Task: estimate the DFT (PBEsol) result for AgAu4Mn (P4/mmm) (remark: not the ground state).
Answer: density of states within about 0.4 eV of the Fermi level 0.362 states/eV per atom, spin polarisation near the Fermi level -23.70 % and largest spin moment on one atom 3.954 μB

Task: estimate the r2SCAN+rVV10 result for VMnAl2 (P4/mmm).
Answer: density of states within about 0.4 eV of the Fermi level 0.572 states/eV per atom, spin polarisation near the Fermi level -20.55 % and largest spin moment on one atom 3.164 μB

Task: estimate the DFT (PBEsol) result for the (100) surface of FeCoPd2 (I4/mmm) (7.5 Å film).
Answer: magnetic moment 1.42 μB/atom

Q: What does r2SCAN meta-GGA give for the (001) surface of Fe3Ni8 (C2/m) (8.6 Å film)?
A: The magnetic moment is 1.38 μB/atom.